With r2SCAN meta-GGA, we obtain for an In atom (bonded to 6 O; 3.76 Å from the defect) at an O vacancy with one H 4.6 Å away (charge -1; as H on metal; the missing O was bonded to 3 In and 1 Zn; the metals nearest to the vacant site are In at 1.7 Å, In at 2.3 Å, In at 2.5 Å, In at 2.5 Å and Zn at 3.5 Å) in non-crystalline In-Zn oxide of metal composition In:Zn = 1:1 (remark: such values missed their lab check, which had only other elements; a learned potential made the glass; it may ionize in a larger cell; metals trap two of the electrons, and in HSE06 such forms are almost never as stable as charge +1) a quadrupole coupling C_Q of ¹¹⁵In of 235 MHz and a field-gradient asymmetry η of 0.50.

With HSE06 on r2SCAN geometries, we obtain for an In atom (bonded to 6 O; 2.54 Å from the defect) at interstitial H (charge -1; as a hydroxyl; nearest metals In at 2.4 Å, In at 2.5 Å, In at 2.5 Å, In at 2.9 Å and Ga at 3.2 Å) in non-crystalline In-Ga oxide of metal composition In:Ga = 2:1 (remark: such values missed their lab check, which had only other elements; a learned potential made the glass; it may ionize in a larger cell; metals trap two of the electrons, and in HSE06 such forms are almost never as stable as charge +1; includes a lasting rearrangement of the glass) a quadrupole coupling C_Q of ¹¹⁵In of -207 MHz.